AuSiAs [R3m, no. 160], +1.5% [11-20] uniaxial strain
functional: DFT-r2SCAN
E<sub>strain</sub>: 1.585 meV/atom
σ (uniaxial, tension positive): 1.474 GPa